Calculated properties

We ran HSE06 ΔSCF on r2SCAN+rVV10 geometries on a surface Sn atom (bonded to 5 O, and to O of the adsorbate; 1.5 Å below the adsorbate-free surface's top heavy atom; one of 2 alike) beside reacted acetic acid (split into C2H3O2 (on Sn) and H (on O)) on clean rutile SnO2(110) surface (θ = 0.78 nm⁻²) (remark: its lab check passed, but had no case like this; its calibration, in a metal, may not carry over; other products may be lower) and found that its Sn 3d5/2 BE (vs. E_vac of the adsorbate-free surface, one-point calibration to experiment) is 493.53 eV.